First-principles data

Calculations on KCuVO4 [I-4] with DFT (r2SCAN) yield a formation energy of -1.99 eV/atom.
With DFT (PBE), we obtain for Mn3Fe [P63/mmc] a formation energy of 0.05 eV/atom.
With DFT (r2SCAN), we obtain for Na3Ta6W8H15 [I4/mmm] a formation energy of -0.12 eV/atom.
Calculations on InGaTe2 [C2/m] with DFT (r2SCAN) yield a formation energy of -0.44 eV/atom.
With r2SCAN+rVV10, we obtain for RbBr7 [Cm] a formation energy of -0.50 eV/atom.
With DFT (r2SCAN), we obtain for Li4(PO4)F [I-4] a formation energy of -2.68 eV/atom.
With r2SCAN+rVV10, we obtain for Mg3Ge2O5(OH)4 [P31m] a formation energy of -2.06 eV/atom.
Calculations on K2TiS3 [Cmcm] with r2SCAN+rVV10 yield a formation energy of -1.60 eV/atom.
Calculations on YPt4Be4 [P42/nmc] with DFT (r2SCAN) yield a formation energy of -0.84 eV/atom.
Calculations on LaCo2Ge2 [I4/mmm] with DFT (r2SCAN) yield a formation energy of -0.54 eV/atom.
With r2SCAN+rVV10, we obtain for La3OsI3 [P21/m] a formation energy of -1.23 eV/atom.
With r2SCAN+U+rVV10, we obtain for LiCrPO4 [P21/m] a formation energy of -2.40 eV/atom.
Calculations on Na4Ca5Mn2Te9 [I4/mmm] with DFT (r2SCAN) yield a formation energy of -1.39 eV/atom.
With r2SCAN+U, we obtain for Fe2TiO5 [Cc] a formation energy of -2.28 eV/atom. In the lab, Fe2TiO5 (pseudobrookite, Cmcm) shows a formation enthalpy of -1753.5 kJ/mol (298 K).
Calculations on Na2LiAs [F-43m] with DFT (r2SCAN) yield a formation energy of -0.58 eV/atom.
With DFT (PBE), we obtain for RuSbS [P21/c] a formation energy of -0.45 eV/atom.
Calculations on Ti2IrAu [I4/mmm] (spin polarization neglected) with DFT (r2SCAN) yield a formation energy of -0.61 eV/atom.
Calculations on Li2CoNi3Ge2 [P-4m2] with DFT (r2SCAN) yield a formation energy of -0.29 eV/atom.
With DFT (r2SCAN), we obtain for TlSe-type KInS2 a formation energy of -1.14 eV/atom.
Calculations on Ni2CrOsO6 [R3] with r2SCAN+U yield a formation energy of -1.48 eV/atom.
Calculations on Ce2Co3Si [P63/mmc] with DFT (PBE) yield a formation energy of -0.49 eV/atom.
With DFT (r2SCAN), we obtain for La2CoFeO6 [R-3] a formation energy of -2.69 eV/atom.
Calculations on MgBe2H6 [F222] with hybrid DFT (HSE06) yield a formation energy of -0.09 eV/atom.
With DFT (r2SCAN), we obtain for Li4SrN2 [R-3m] a formation energy of -0.48 eV/atom.
With DFT (r2SCAN), we obtain for LaCoSn [Pnma] a formation energy of -0.47 eV/atom.
With DFT (r2SCAN), we obtain for KAuBr4 [P21/c] a formation energy of -0.86 eV/atom.
With r2SCAN+U, we obtain for Al5Cr3O12 [P1] a formation energy of -3.00 eV/atom.
With r2SCAN+rVV10, we obtain for KTlCl2 [P4/mmm] a formation energy of -1.74 eV/atom.
Calculations on FeSbTe [P21/c] (spin polarization neglected) with DFT (r2SCAN) yield a formation energy of 0.03 eV/atom.
With DFT (r2SCAN), we obtain for Lu7Pt4Ge6 [Fmmm] a formation energy of -0.95 eV/atom.
Calculations on Li10Mn8Ni9Ge9 [I-4m2] with DFT (r2SCAN) yield a formation energy of -0.35 eV/atom.
With r2SCAN+U, we obtain for CrF2 [C2/c] a formation energy of -2.63 eV/atom. Experimentally, CrF2 (P21/c) has a formation enthalpy of -778 kJ/mol (298 K).